Calculated properties

slab model of the tetragonal ZrO2 (100) surface (P42/nmc, free-standing, 8 cation layers), indexed on a 3.6 × 3.6 × 5.2 Å cell, with 1 × (O replaced by 2 Cl) on each face per 37 Å² cell | r2SCAN+rVV10 (remark: not checked against measurements) | avg. bond length (cation layer no. 1 from the surface, top/bottom avg.) 2.168 Å | avg. bond length (cation layer no. 2 from the surface, top/bottom avg.) 2.170 Å | avg. bond length (cation layer no. 3 from the surface, top/bottom avg.) 2.167 Å | avg. bond length (cation layer no. 4 from the surface, top/bottom avg.) 2.161 Å
substrate-free HfO2 film with a thickness of 8 cation layers, cut parallel to the (110) plane of the polar Pca21 crystal, polar axis c, with 3 × (O replaced by 2 F) on each face per 36 Å² cell | r2SCAN+rVV10 (remark: not checked against measurements; it may have no barrier to the lower form; only metastable) | avg. bond length (cation layer no. 1 from the surface, top/bottom avg.) 2.045 Å | avg. bond length (cation layer no. 2 from the surface, top/bottom avg.) 2.131 Å | avg. bond length (cation layer no. 3 from the surface, top/bottom avg.) 2.130 Å | avg. bond length (cation layer no. 4 from the surface, top/bottom avg.) 2.123 Å
substrate-free Hf0.5Zr0.5O2 film with a thickness of 12 cation layers, cut parallel to the (001) plane of the polar Pca21 crystal, polar axis c, Hf and Zr in alternate planes, with 1 × (F⁻ added on the positive face and O replaced by F on the negative face) per 26 Å² cell | r2SCAN+rVV10 (remark: not checked against measurements) | mean nearest-neighbor cation–anion distance in cation layer 1 from the polarization's positive face 2.059 Å | mean nearest-neighbor cation–anion distance in cation layer 2 from the polarization's positive face 2.147 Å | mean nearest-neighbor cation–anion distance in cation layer 3 from the polarization's positive face 2.141 Å | mean nearest-neighbor cation–anion distance in cation layer 4 from the polarization's positive face 2.141 Å | mean nearest-neighbor cation–anion distance in cation layer 5 from the polarization's positive face 2.140 Å | mean nearest-neighbor cation–anion distance in cation layer 6 from the polarization's positive face 2.140 Å
free-standing α-Al2O3(11-20) slab (corundum, R-3c) with 6 cation layers, indexed on a 4.8 × 4.8 × 13.0 Å cell, with 5 H2O taken up on each face per 36 Å² cell | r2SCAN+rVV10 (remark: not checked against measurements) | avg. bond length (cation layer no. 1 from the surface, top/bottom avg.) 1.886 Å | avg. bond length (cation layer no. 2 from the surface, top/bottom avg.) 1.898 Å | avg. bond length (cation layer no. 3 from the surface, top/bottom avg.) 1.898 Å